Computed values

## polar-oriented GaN with Si3N4 overlayers, N atom (bonded to 2 Si at 1.64 to 1.66 Å with an angle of 117°; 2.7 Å from the defect's centre; 3.5 Å into the amorphous Si3N4 from the interface at the Ga face (0001) of GaN) at an N vacancy (charge +1; 5.1 Å into the amorphous Si3N4 from the interface at the Ga face (0001) of GaN) in a stack
HSE06 ΔSCF results
remark: atoms' shifts narrowly missed their lab check; one small model of the interface; includes a wider rearrangement of the stack; atoms move off their sites; includes this model's interface dipole
N 1s CLS vs. the mean BE in the defect-free GaN interior: -1.46 eV

## fluorinated monoclinic HfO2(001), with 7.6 bridging F per nm², recoil ejection of HfF from the surface, kick along the outward normal to the group HfF as a whole with ligands that it shared with its neighbours, which has 4 Hf-O, 1 Hf-F and 1 F-Hf bonds to the surface and whose Hf lies 1.13 Å below the highest atom, 1.06 nm² cell at 0 K
DFT-r2SCAN results
remark: not checked against measurements
E_removal (neutral HfF to infinite separation, unrelaxed): 20.68 eV

## conversion of adsorbed WCl6 and adsorbed aluminum into adsorbed WCl5 and adsorbed AlCl on W(110)
RPBE//rev-vdW-DF2 results
remark: this method puts whole depositions too far uphill
energy of reaction with all species adsorbed separately: -3.47 eV

## gaseous Sn(OMe)2, name: dimethoxotin
binary-encounter-Bethe (BEB) theory on Hartree-Fock orbitals with an ωB97M-V threshold results
remark: not checked against measurements
total electron-impact ionization cross section at 10 eV: 0.101 Å²
total electron-impact ionization cross section at 12 eV: 0.546 Å²
total electron-impact ionization cross section at 15 eV: 1.77 Å²
total electron-impact ionization cross section at 20 eV: 4.30 Å²
total electron-impact ionization cross section at 30 eV: 8.20 Å²
total electron-impact ionization cross section at 50 eV: 11.5 Å²

## Al3Ni (Pnma, orthorhombic), vacancy on the Al sublattice, site of multiplicity 8 and symmetry 1
RPBE + dilute-defect thermodynamics with r²SCAN vibrations results
remark: the same calculation in r2SCAN missed its lab check on diffusion in compounds
log10 of the equilibrium defect concentration per lattice site at 400 °C in the stoichiometric crystal: -9.7
log10 of the equilibrium defect concentration per lattice site at 400 °C with 0.2 at.% excess Al: -11.1
log10 of the equilibrium defect concentration per lattice site at 400 °C with 0.2 at.% excess Ni: -8.7

## reaction TiBr* → Ti* + Br* on Si-terminated C54-TiSi2(111) precovered with 8.8 Si per nm², surface cell area 1.36 nm²
rev-vdW-DF2 results
remark: this method missed its lab check on clean surfaces' barriers
E_TS − E_IS, with the adsorbed reactant as initial state: 1.00 eV
transition-state energy relative to the separately adsorbed products: 0.18 eV
transition-state destabilisation relative to the clean surface, both energies referenced to the gas (positive = less stable): -0.07 eV

## vanadium aluminum carbide MAX phase, r2SCAN-relaxed structure
DFT-HSE06 results
ρλ along the a axis at constant λ: 8.70 ×10⁻¹⁶ Ω m²
(ρ₀λ)_c, constant mean free path: 32.1 ×10⁻¹⁶ Ω m²
ρλ product (constant mean free path, from the direction-averaged conductivity): 11.5 ×10⁻¹⁶ Ω m²

## rhombohedral molybdenum disulfide, Cu-for-Mo substitution
DFT-HSE06 results
remark: less sure for a partly filled d or f shell; this method missed its lab check
trap level E_t − E_v (0/−1): 0.28 eV
trap depth E_c − E_t (0/−1): 1.06 eV
trap level E_t − E_v (−1/−2): 0.91 eV
trap depth E_c − E_t (−1/−2): 0.43 eV

## gas-phase dissociative attachment (e + RhCl(OH) → OH + RhCl⁻)
r²SCAN-D4//ωB97X-D3(BJ) results
remark: not checked against measurements
thermochemical reaction threshold ΔE(0 K): 1.56 eV

## amorphous indium gallium oxide (In:Ga = 1:1 in atomic ratio) with interstitial oxygen, at a site where it rests at charge 0 as a peroxide ion, with O bonded to In at 2.24 Å, In at 2.39 Å, In at 2.63 Å, and O bonded to In at 2.13 Å, In at 2.17 Å, Ga at 2.34 Å
DFT-HSE06 results
remark: a learned potential made the glass; not checked against measurements, and a related check on crystals missed; a single hole may be bound too weakly; one site in one model; a lower form of another sort isn't counted
trap depth E_c − E_t (0/−1): 0.63 eV
trap depth E_c − E_t (−1/−2): 1.56 eV
trap level E_t − E_v (0/−1): 1.92 eV
trap level E_t − E_v (−1/−2): 0.99 eV

## COOH on EtCp-precovered Ru(0001) (1.3 EtCp/nm²), surface cell area 1.59 nm²
r²SCAN+rVV10//rev-vdW-DF2 results
remark: the same calculation in rev-vdW-DF2 missed its lab check on clean surfaces
formation energy E_f with respect to gaseous H2O, CH4 and H2: 0.95 eV

## a free-standing (001) film of 6 cation layers cut from polar orthorhombic (Pca21) ZrO2, polar axis c, 1×2 cell, with 2 × (OH⁻ added on the positive face and H⁺ added on the negative face) per 53 Å² cell
r²SCAN+rVV10 results
remark: not checked against measurements
average metal–oxygen bond distance for O bonded to 2 cations at the negatively poled surface: 2.02 angstrom
mean Bader charge on O atoms coordinated to 2 cations on the negatively poled surface: -1.26 e
average metal–oxygen bond distance for O bonded to 3 cations at the negatively poled surface: 2.17 angstrom
mean Bader charge on O atoms coordinated to 3 cations on the negatively poled surface: -1.33 e
average metal–oxygen bond distance for O bonded to 4 cations at the negatively poled surface: 2.24 angstrom
mean Bader charge on O atoms coordinated to 4 cations on the negatively poled surface: -1.36 e

## amorphous Si3N4 with 4.3 NH2 and 4.3 NH per nm², (3-aminopropyl)triethoxysilane adsorbed, 1.16 nm² cell
HSE06-D3(BJ)//r²SCAN+rVV10 results
remark: not checked against measurements; crowded by its periodic images; one patch of a glass that a learned potential made; the slab has a lower form
adsorption energy for molecular (undissociated) adsorption, negative if favourable: -1.45 eV

## Mo/Mo(110), single adatom at a close-packed step with alternating Mo and Ta edge atoms
transition-state theory on PBEsol with r²SCAN+rVV10's prefactor results
remark: the same calculation in r2SCAN+rVV10 missed its lab check on barriers; the added element's arrangement is assumed
edge-diffusion jump rate per path along the base of the step at 25 °C: 5.9 s⁻¹
edge-diffusion jump rate per path along the base of the step at 100 °C: 1300 s⁻¹
edge-diffusion jump rate per path along the base of the step at 250 °C: 600000 s⁻¹
edge-diffusion jump rate per path along the base of the step at 400 °C: 1.8e+07 s⁻¹

## complex formed between CH3CH2OH and SiCl(OSiH3)3 in the gas phase before they react to yield HCl and Si(OSiH3)3(OCH2CH3), singlet; second reactant: a molecular model of a chloride; surface modeled: silica
ωB97X-D3(BJ) results
r(H–O) of the scissile bond: 0.97 angstrom
Mayer bond order for the hydrogen–oxygen bond that undergoes cleavage in the reaction: 0.95
r(Si–Cl) of the scissile bond: 2.06 angstrom
Mayer bond order for the silicon–chlorine bond that undergoes cleavage in the reaction: 1.09
H-Cl bond distance (bond that forms during the reaction): 2.64 angstrom
Mayer bond order of the new H–Cl bond made by the reaction: 0.03

## hydrogen-terminated 4H-SiC(0001) with one Si-H bond per top-layer Si atom, etch step (*C)SiH3 + H(g) → *C• + SiH4(g) (H• breaking the last Si-C back bond, from the Si side; once the site has reacted with 2 H2), 0.98 nm² surface cell
r²SCAN+rVV10 results
remark: this method missed its lab check on barriers; a lower path may exist; may include the relief of strain in an etched pit; on the hexagonally stacked one of this polytype's two terraces; other bonds change too; semilocal DFT tends to lower or remove radicals' barriers
reverse barrier from an intermediate: 2.38 eV

## TiN(001)/a-HfO2/TiN(001) MIM structure with 5.2 added oxygen atoms per nm², Si on Ti's site (0.9 Å outside the electrode's outer plane; nearest its centre are Si at 0.0 Å, O at 1.7 Å and O at 1.7 Å) in a stack
PBEsol on r²SCAN geometries results
remark: atoms' shifts narrowly missed their lab check; one small model of the interface; the stack has a lower, rebuilt form; includes a wider rearrangement of the stack; atoms move off their sites
defect-induced initial-state Ti 2p binding-energy shift for one atom 3.3 Å from the defect center (higher-valued of 2 site types at that distance): 0.09 eV
initial-state shift in the 2p binding energy of one titanium atom caused by the defect centered 3.4 Å away: -0.09 eV
initial-state shift in the 1s binding energy of one nitrogen atom caused by the defect centered 3.4 Å away: -0.26 eV
initial-state shift in the 1s binding energy of one oxygen atom caused by the defect centered 3.4 Å away: 0.01 eV
mean defect-induced chemical shift of the nitrogen 1s binding energy (initial state, 2 atoms at 3.5 Å from the defect centre): -0.31 eV
change in Ti 2p binding energy on introducing the defect (initial-state model, single-atom value, 3rd highest among 3 kinds of site 3.5 Å from the defect centre): 0.12 eV

## B4C (boron carbide) (Cm, monoclinic), Sn-for-C substitution, Wyckoff 2a site, 6-fold coordinated by B, mean neighbour distance 1.74 Å
r²SCAN with HSE06 band edges results
remark: a charge may not be stable; a further charge may be stable
highest stable charge state: 0.00 e
lowest stable charge state: -2 e

## amorphous In-Ga-Zn-O (In:Ga:Zn = 1:3:2), Ga atom (neighbours O at 1.85, 1.88 and 1.89 Å; H at 1.58 Å; nearest metal Zn at 2.91 Å; 1.58 Å from the defect) at interstitial H (charge -1; as H on metal; nearest metals Ga at 1.6 Å, Ga at 2.5 Å, Zn at 2.8 Å, Zn at 2.9 Å and Zn at 3.4 Å)
r²SCAN ΔSCF results
remark: not checked against measurements; a learned potential made the glass; usually not the lowest form at this charge; includes a lasting rearrangement of the glass; without the cell's charged background, about 0.2 eV higher per unit of positive charge
Ga 2p binding energy relative to the average for gallium in the defect-free film: -0.52 eV

## interstitial hydrogen impurity at the Σ5 (210)[001] symmetric tilt grain boundary of CsCl-type RuAl, solute in its most stable interstitial site, area per solute 1.19 nm²
DFT-r2SCAN results
remark: not checked against measurements
solute segregation energy from a bulk interstitial position in RuAl (negative for binding): -0.41 eV

## wurtzite AlN with Mg on 25% of the cation sites and Zr on 25% of the cation sites, with the dopants filling adjacent basal planes in turn, stress-free, Al24Mg12Zr12N48 cell, single domain
r²SCAN+rVV10 results
remark: not checked against measurements
piezoelectric constant e33: 1.54 C/m²
piezoelectric constant e31: -0.51 C/m²
piezoelectric constant e15: -0.46 C/m²
effective e31 of a clamped film: -1.29 C/m²

## gaseous TaCl5(SMe2), name: pentachloro(dimethyl sulfide)tantalum
PBE0-D3(BJ)//ωB97X-D3(BJ) results
remark: not checked against measurements
IP_vert: 9.78 eV
EA (vertical): 1.96 eV
EA (adiabatic): 2.27 eV
anion vertical detachment energy: 2.57 eV

## SiH2N(CH3)2 adsorbed on Si-terminated HfSi(210) (axes b < c < a)
rev-vdW-DF2 results
r_max(Si–H), adsorbate-internal bonds: 1.58 angstrom

## 3C-SiC (space group F-43m) doped with 1.8×10²¹ cm⁻³ N occupying 3.7% of the C sites, periodic charge-neutral doping, pristine r2SCAN lattice constants, SOC not included
LAK on r²SCAN geometries results
remark: the same calculation in HSE06 missed its lab check
calculated E_g(doped) − E_g(undoped), taken between host-like band edges: -0.048 eV

## amorphous In-Ga-Zn-O (In:Ga:Zn = 1:1:4), Zn atom (bonded to 4 O; 3.61 Å from the defect) at interstitial H (charge -1; as a hydroxyl; nearest metals Ga at 2.5 Å, Zn at 2.6 Å, Zn at 2.6 Å, In at 2.6 Å and Zn at 2.7 Å)
HSE06 on r²SCAN geometries results
remark: such values missed their lab check; a learned potential made the glass; it may ionize in a larger cell; metals trap two of the electrons, and in HSE06 such forms are almost never as stable as charge +1
⁶⁷Zn quadrupole coupling constant (C_Q): 11.2 MHz

## alpha-gallium nitride, Fe-H pair (Fe_Ga–H_i), trigonal C_3v center, charge q = +1
RPBE at r²SCAN's lattice results
H–N bond length at the defect: 1.022 angstrom

## fcc Al(100) after random deposition of 7.8 O atoms per nm² and a subsequent anneal, average of 2 samples, 128 Å² surface supercell
DFT-r2SCAN results
remark: not checked against measurements
fraction of reflected electrons with conserved in-plane wavevector: 0.43
electron interband reflection coefficient: 0.08

## a-In-Zn-O (cation ratio In:Zn = 2:1), O atom (bonded to 2 In and 2 Zn; 3.28 Å from the defect) at interstitial H (charge -1; as H on metal; nearest metals Zn at 1.6 Å, Zn at 1.7 Å, In at 3.0 Å, Zn at 3.3 Å and In at 3.4 Å)
DFT-r2SCAN results
remark: not checked against measurements; a learned potential made the glass; usually not the lowest form at this charge; without the cell's charged background, about 0.2 eV higher per unit of positive charge; with the core hole its sign may differ
ΔE_B(O 1s, initial state) with respect to the pristine-film O average: 0.03 eV
initial-state contribution to the O 1s binding energy shift, referenced to the same atom with no defect present: 0.07 eV

## a-SiO2 slab carrying 1.4 free OH per nm² of surface, etch step (*O)3Si(OH) + H2O(g) → (*O)2Si(OH)2 + *OH (H2O breaking the Si-O back bond), reaction site: Si, initial bonds to O: 1.62, 1.64, 1.64 and 1.66 Å, bond broken: 1.66 Å, cell area: 1.45 nm²
HSE06-D3(BJ)//r²SCAN+rVV10 with a ωB97M-V cluster correction results
remark: not checked against measurements; one patch of a glass that a learned potential made; one site of one small amorphous model; the surface is metastable, as it has a lower form
adsorption energy E_ads before reaction (negative = exothermic): -1.06 eV

## amorphous Al2O3 with 7.2 OH per nm², reaction [C3H4F3S]* + MoCl5 → Cl* + [C3H4F3S]MoCl4 at a full inhibitor layer of CF3C2H4SH (bound by CF3C2H4SH + OH* → C3H4SF3* + H2O; 2.7 per nm²), 1.11 nm² cell
r²SCAN+rVV10 results
remark: not checked against measurements; one patch of a glass that a learned potential made; the slab has a lower form
reaction energy from the separated reactants to the separated products: -0.57 eV

## gaseous Ir(NH3), name: ammineiridium
ωB97M-V//ωB97X-D3(BJ) results
multiplicity of the electronic ground state: 2

## Si substituting for Al at the (211) twin boundary in θ-CuAl2, solute coverage of 1.36 nm⁻²
DFT-r2SCAN results
remark: may include another fault beside the boundary
minimum Si-Cu distance: 2.40 angstrom
minimum Si-Al distance: 2.63 angstrom
Q_Bader of solute Si: -1.15 e
Δδ_n (normal expansion, relative to clean GB): -0.03 angstrom